We ran HSE06 on a (100)-oriented surface of BaAuNiSn2 in P4/nmm (7.0 Å thin film) and found that its calculated E_gap is 0.00 eV.
When BaAgZn2 in R3m is calculated with HSE06, the calculated E_gap is 0.00 eV.